DFT results

Q: What does r2SCAN give for Au6GaBi [P4/mmm] (remark: elastically unstable)?
A: The C11 is 122 GPa, the C12 is 128 GPa, the C13 is 97.4 GPa, the C33 is 141 GPa, the C44 is 26.2 GPa and the C66 is 36.2 GPa.